PBEsol on rescaled r²SCAN geometries predicts that (111) cleavage with Pd replacing Rh atoms at the fracture plane in Rh in Fm-3m, cubic (Pd coverage 4.0 atoms nm⁻² or 1 per 4 primitive 1×1 cells, no net cell charge, cleavage through a 2.19 Å interlayer gap) (remark: the same calculation in r2SCAN missed its lab check; may be of another magnetic state) has a relaxed ΔW<sub>sep</sub> per Pd atom (bulk-to-surface E<sub>seg</sub>, negative if embrittling) of -0.45 eV and a relative shift of the relaxed separation work from the pure-crystal value of -6.0 %.
r²SCAN+rVV10 predicts that a 2-atom Fe cluster on Cu(111) (lowest flat-lying form) has a minimum Fe-Fe interatomic distance in the cluster of 2.27 Å, a shortest bond length to surface Cu of 2.37 Å, a total Bader charge of the cluster of 0.54 e, a μ<sub>spin</sub>(cluster), Hirshfeld of 6.6 Bohr magnetons and a cluster/support interaction energy with the isolated cluster kept at its adsorbed geometry (positive for attraction) of 4.59 eV.
r2SCAN meta-GGA gives an O atom (bonded to 1 In and 2 Ga; 3.39 Å from the defect) at an O vacancy holding two H (charge 0; as two H on metals; the missing O was bonded to 1 In and 2 Ga; nearest metals Ga at 2.0 Å, Ga at 2.2 Å, In at 2.3 Å, Ga at 2.8 Å and Ga at 3.5 Å) in In-Ga-O in the amorphous phase (In:Ga at. ratio 1:2) (remark: not checked against measurements; a learned potential made the glass; with the core hole its sign may differ) an O 1s binding energy shift without final-state effects, relative to the O average in the defect-free film of -0.02 eV and an O 1s binding energy shift without final-state effects, relative to the same atom in the absence of the defect of 0.10 eV.
PBEsol ΔSCF on r²SCAN geometries gives C on O's site next to Nb on Hf's site in monoclinic HfO2 in P21/c (charge +3, on the O site with 3 Hf at 2.04 to 2.14 Å, atom: Nb with 6 O at 1.96 to 2.29 Å and 1 C at 2.02 Å, part of the defect) (remark: such values missed their lab check, which had only other elements) a Nb 3d XPS chemical shift vs. Nb on the Hf site (q = +1) of -0.39 eV.
DD-r²SCAN gives a tellurium atom occupying an antimony lattice site adjacent to a zinc atom occupying a gallium lattice site (TeSb–ZnGa) in GaSb (lowest formation energy configuration for each q) (remark: not checked against measurements) an Ω<sub>rel</sub> at q = 0 of 1.4 Å³, a biaxial strain coefficient of the formation energy, (001) plane, tensile strain positive, charge state q = 0 of -5 meV/%, a lowest slope of formation energy vs. tensile strain among defect orientations, uniaxial stress along [110], charge 0 of -4 meV/% and a dE_f/dε for uniaxial stress ∥ [110] (ε > 0 in tension, q = 0, max. over orientations) of -1 meV/%.
harmonic transition-state theory on r²SCAN+rVV10//rev-vdW-DF2 predicts that the reaction Ni(cyclo[CCHCHCHCH])(Cp)* → Ni(Cp)* + cyclo[CCHCHCHCH]* on Ni(111) (remark: the same calculation in rev-vdW-DF2 missed its lab check on barriers; an adsorbate's ring lies on the surface, and has nearly left its metal; no saddle, and the path may rise further) has a log₁₀ of the forward rate constant k<sub>f</sub> (s⁻¹) at 200 °C of 4.3, a log₁₀ of the forward rate constant k<sub>f</sub> (s⁻¹) at 300 °C of 5.7 and a log₁₀ of the forward rate constant k<sub>f</sub> (s⁻¹) at 400 °C of 6.7.
LAK on r²SCAN geometries gives a Zn atom (bonded to 3 O; to 4 O without the defect; 2.55 Å from the defect) at an O vacancy (charge +2; the missing O was bonded to 1 In, 1 Ga and 1 Zn; nearest metals Ga at 2.4 Å, Zn at 2.6 Å, In at 2.6 Å, Ga at 2.8 Å and Ga at 2.9 Å) in amorphous mixed oxide of indium, gallium and zinc in the atomic proportions 1:4:1 (remark: such values missed their lab check; a learned potential made the glass) a C_Q(⁶⁷Zn) of 57.0 MHz.
r2SCAN meta-GGA gives Ru-substituting Al at the [001] symmetric tilt Σ5 (310) grain boundary in CsCl-type RuAl (antisite on the Ru sublattice, 1.7 Å from the boundary plane, areal density 1/0.84 nm⁻²) (remark: not checked against measurements) a segregation energy relative to a substitutional site in bulk RuAl (negative = favorable segregation) of 0.19 eV.
RPBE on rescaled r²SCAN geometries gives a free-standing (110) nanofilm (thickness 0.83 nm) of OsSi in Pm-3m, cubic (4-atomic-layer film with current flowing along [1-10] at 300 K) (remark: not checked against measurements) a ballistic-limit G/W of 6.68 G₀/nm, a ballistic conductance per unit area of 0.616 ×10¹⁵ S/m², a ballistic G/A as a fraction of the bulk value of 1.28 and an electrical conductivity normalized to the bulk value for the same constant relaxation time of 0.722.
LAK on r²SCAN geometries gives an O atom (bonded to 3 Ga; 2.60 Å from the defect) at an O vacancy holding one H (charge -1; as H on metal; the missing O was bonded to 3 Ga; nearest metals Ga at 1.4 Å, Ga at 1.9 Å, Ga at 2.0 Å, Ga at 3.2 Å and Ga at 3.5 Å) in In-Ga-O in the amorphous phase (In:Ga at. ratio 1:5) (remark: such values missed their lab check; a learned potential made the glass; metals trap two of the electrons, and in HSE06 such forms are almost never as stable as charge +1) a ¹⁷O C_Q of 3.89 MHz.
r²SCAN+rVV10 predicts that Fe6 cluster adsorbed on clean GaAs(110) (lowest-energy flat-lying configuration) (remark: the flat form may be barely stable, or a saddle; its magnetic state differs between methods; the flat form isn't level) has a minimum Fe-Fe interatomic distance in the cluster of 2.28 Å, a shortest bond length to surface As of 2.47 Å, a total Bader charge of the cluster of 1.61 e, a μ<sub>spin</sub>(cluster), Hirshfeld of 19.2 Bohr magnetons and a cluster/support interaction energy with the isolated cluster kept at its adsorbed geometry (positive for attraction) of 8.31 eV.
r2SCAN meta-GGA predicts that an O atom (bonded to 1 In, 1 Ga and 2 Zn; 3.04 Å from the defect) at interstitial H (charge -1; as H on metal; nearest metals Zn at 1.7 Å, In at 1.8 Å, In at 2.8 Å, In at 2.8 Å and Ga at 3.4 Å) in amorphous mixed oxide of indium, gallium and zinc in the atomic proportions 3:1:2 (remark: not checked against measurements; a learned potential made the glass; usually not the lowest form at this charge; without the cell's charged background, about 0.2 eV higher per unit of positive charge; with the core hole its sign may differ) has an O 1s binding energy shift without final-state effects, relative to the O average in the defect-free film of 0.58 eV and an O 1s binding energy shift without final-state effects, relative to the same atom in the absence of the defect of -0.17 eV.
rev-vdW-DF2//r²SCAN+rVV10 predicts that the reaction H2S(g) → S(surface) + H2(g) on rearranged form of bare C54-TiSi2(001), after adsorbing 7.7 S per nm² (1.57 nm² cell) (remark: not checked against measurements; a rebuilt layer, which a real surface needn't reach) has a mean reaction energy between zero coverage and this coverage of -1.73 eV.
HSE06-D3(BJ)//r²SCAN+rVV10 predicts that the reaction O-SiMe2(OMe)* + H2O → O-SiMe2(OH)* + MeOH (co-reactant's ligand exchange; following O-H* + SiMe2(OMe)2 → O-SiMe2(OMe)* + MeOH; the grafted Si is bonded to one O of the surface) on α-cristobalite SiO2(101) with 4.9 single silanols per nm² (1.63 nm² cell) has an E<sub>LUMO</sub> of the reacted slab vs. vacuum (any gas-phase product removed) of -1.20 eV.
HISS predicts that a Si dangling bond (backed by two O and one Si) with added O near the interface of SiO2 on Si(001) (model 2) (0.9 Å into the amorphous SiO2 from interface 1) (remark: one site in one model; shallow levels aren't counted; a lower structure may be missing; the passivant also bonds to other atoms) has a charge state of lowest formation energy with E<sub>F</sub> at the silicon valence band edge of 1 e and a defect charge state with the Fermi level at the Si conduction band edge of -1 e.
DD-PBE0 on HSE06 geometries gives a barium atom occupying a zirconium lattice site (BaZr) in m-ZrO<sub>2</sub> (charge -1, spin 1/2, about C1 symmetry, nucleus: Ba with 8 O at 2.39 to 3.28 Å, part of the defect, 4.45 Å from the atom with the most spin) (remark: this charge is never the stable one; the isotropic part lacks core polarization) an isotropic ¹³⁷Ba hyperfine coupling a of 87.9 MHz and an anisotropic ¹³⁷Ba hyperfine parameter b (A∥ = a + 2b) of 28.3 MHz.
r2SCAN meta-GGA predicts that an O atom (bonded to 1 In and 3 Zn; 3.72 Å from the defect) at interstitial H (charge +1; as a hydroxyl; nearest metals Zn at 2.4 Å, Zn at 2.4 Å, In at 2.6 Å, Ga at 2.7 Å and In at 2.9 Å) in amorphous mixed oxide of indium, gallium and zinc in the atomic proportions 5:1:6 (remark: such values missed their lab check; a learned potential made the glass) has a ¹⁷O C_Q of 1.36 MHz and an EFG asymmetry parameter η of 0.72.
PBEsol ΔSCF on r²SCAN+rVV10 geometries predicts that a surface As atom (bonded to 2 Ga and In, and to Cl of the adsorbate; 0.6 Å below the adsorbate-free surface's top heavy atom) beside reacted Cl2 (split into Cl (on In) and Cl (on As)) on clean In<sub>0.5</sub>Ga<sub>0.5</sub>As(110) surface (surface coverage 0.69 nm⁻²) (remark: its lab check passed, but had no case like this; the alloy is an ordered stand-in; other products may be lower) has an As 3d5/2 BE shift from the substrate signal of 1.08 eV.
PBEsol on r²SCAN+rVV10 geometries predicts that perovskite SrTiO<sub>3</sub> with 1 Sr replaced by Bi and 1 Ti by Sc in a supercell of 8 formula units (one quasi-random cell, stress-free, space group R3, pseudocubic axes a ≤ b ≤ c) (remark: not checked against measurements) has an avg. Ti Born effective charge (BEC, aa component) of 6.34 e, an average Ti Born charge Z* parallel to b of 6.34 e, a mean Z*<sub>cc</sub>(Ti) of 6.34 e, an avg. Sc Born effective charge (BEC, aa component) of 4.66 e, an average Sc Born charge Z* parallel to b of 4.66 e and a mean Z*<sub>cc</sub>(Sc) of 4.66 e.
r2SCAN meta-GGA gives a single Ar atom inserted into amorphous WSi<sub>2</sub> (in one cell, at the most stable site, with nearby atoms W 2.51, Si 2.82, Si 2.87 Å away, without zero-point energy) (remark: not checked against measurements; a site's energy may be too low, if the glass itself settled; a cell of the glass isn't fully settled; a most stable site has a host atom moved to another place, and a lower one may have been missed; a learned potential made the glass) an E<sub>s</sub> at the lowest-energy site per atom, relative to gas-phase Ar of 5.02 eV.
r2SCAN meta-GGA predicts that missing O atom with H added, near the boundary of amorphous La<sub>2</sub>O<sub>3</sub> on amorphous SiO<sub>2</sub> (0.3 angstroms inside the SiO<sub>2</sub> (amorphous) from interface 1) (remark: one site in one model; includes a wider rearrangement of the stack; its depth differs with its charge; the same calculation in HSE06 missed its lab check) has a Fermi level above the amorphous La<sub>2</sub>O<sub>3</sub> VBM at which charge states +1 and -1 have equal formation energy of 3.25 eV.
PW6B95-D3(BJ)//ωB97X-D3(BJ) gives the gas-phase protolysis GeHI3 + HI → GeI4 + H2 (remark: the same calculation in ωB97M-V missed its lab check on activation energies) an enthalpy of activation at 298 K (singlet pathway, from separated reactants) of 160.2 kJ/mol.
HSE06 ΔSCF gives a Si atom (bonded to 1 H at 1.47 Å, 1 O at 1.78 Å and 2 C at 1.85 Å; 0.7 Å from the defect's centre; 0.1 Å into the 4H-SiC from the interface) at a Si dangling bond (backed by three C) with added H (charge +1; spin moment 1 μB; 0.5 Å into the amorphous SiO2 from the interface) in a stack of SiO2 on 4H-SiC(1-100) (remark: atoms' shifts narrowly missed their lab check; one small model of the interface; the mean of any spin-split line; the defect has rebonded away from its first site; the frozen core made Si's shifts 12% too large in test molecules) a Si 2p binding energy minus its average over interior sites of the 4H-SiC without the defect of 1.69 eV.
r²SCAN on r²SCAN+rVV10 geometries predicts that intact adsorbed BCl3 on β-Si<sub>3</sub>N<sub>4</sub>(0001) (6.0 OH/nm², 6.0 NH/nm²) (surface coverage 0.67 nm⁻²) (remark: the surface is metastable, as it has a lower form; a bond of the surface opens) has an adsorbate-induced vacuum level shift relative to the adsorbate-free surface of 0.65 eV.